amorphous Al2O3 surface with an OH density of 7.2 nm⁻², trichloro(cyclopentadienyl)hafnium adsorbed, 1.11 nm² cell by r2SCAN+rVV10 (remark: includes a surface proton's move; one patch of a glass that a learned potential made; the slab has a lower form) => shortest distance from the molecule's Hf to the surface's O 2.18 Å, shortest distance from the molecule's Cl to the surface's H 2.47 Å, elongation of the molecule's most stretched Hf-Cl bond on adsorption 5 %, net Bader charge of the adsorbed molecule -0.07 e
amorphous Ta2O5 surface with an OH density of 4.7 nm⁻², trichloro(cyclopentadienyl)hafnium adsorbed, 1.27 nm² cell by r2SCAN+rVV10 (remark: includes a surface proton's move; one patch of a glass that a learned potential made; the slab has a lower form) => shortest distance from the molecule's Hf to the surface's O 1.99 Å, shortest distance from the molecule's Cl to the surface's H 1.95 Å, elongation of the molecule's most stretched Hf-Cl bond on adsorption 10 %, net Bader charge of the adsorbed molecule -0.07 e
hydroxylated (-111) surface of monoclinic ZrO2, with 4.5 bridging OH groups per nm², HfCl4 adsorbed, 1.33 nm² cell by r2SCAN+rVV10 (remark: includes a rearrangement of the surface) => shortest distance from the molecule's Hf to the surface's O 2.09 Å, shortest distance from the molecule's Cl to the surface's Zr 2.78 Å, shortest distance from the molecule's Cl to the surface's H 2.09 Å, elongation of the molecule's most stretched Hf-Cl bond on adsorption 11 %, net Bader charge of the adsorbed molecule -0.18 e
amorphous Si2N2O (1.7 NH2/nm², 3.4 OH/nm², 3.4 NH/nm²), HfCl4 adsorbed, 1.18 nm² cell by r2SCAN+rVV10 (remark: includes a surface proton's move; one patch of a glass that a learned potential made; the slab has a lower form) => shortest distance from the molecule's Hf to the surface's O 1.91 Å, shortest distance from the molecule's Cl to the surface's H 2.24 Å, elongation of the molecule's most stretched Hf-Cl bond on adsorption 8 %, net Bader charge of the adsorbed molecule -0.22 e
Cu2O(100) with 5.6 bridging OH/nm² (model of native copper oxide), tetrakis(ethylmethylamido)hafnium adsorbed, 1.43 nm² cell by r2SCAN+rVV10 => shortest distance from the molecule's Hf to the surface's O 2.44 Å, shortest distance from the molecule's N to the surface's H 1.74 Å, elongation of the molecule's most stretched Hf-N bond on adsorption 4 %, net Bader charge of the adsorbed molecule 0.06 e
amorphous TiO2 surface with an OH density of 4.1 nm⁻², tetrakis(dimethylamido)hafnium adsorbed on a full inhibitor layer of ethanol (bound by EtOH + OH* → C2H5O* + H2O; 4.1 per nm²), less one molecule per cell,, 1.46 nm² cell by r2SCAN+rVV10 (remark: one patch of a glass that a learned potential made) => shortest distance from the molecule's Hf to the surface's O 2.46 Å, shortest distance from the molecule's Hf to an inhibitor's O 2.26 Å, shortest distance from the molecule's N to the surface's Ti 2.12 Å, height of the precursor's Hf above the undisturbed layer's top heavy atom -0.6 Å, net Bader charge of the adsorbed molecule 0.17 e
Co native oxide surface model: wurtzite CoO(0001), 5.7 OH/nm², all bridging, tetrakis(ethylmethylamido)hafnium adsorbed, 1.40 nm² cell by r2SCAN+rVV10 (remark: includes a rearrangement of the surface) => shortest distance from the molecule's Hf to the surface's O 2.23 Å, shortest distance from the molecule's N to the surface's Co 2.09 Å, elongation of the molecule's most stretched Hf-N bond on adsorption 11 %, net Bader charge of the adsorbed molecule 0.11 e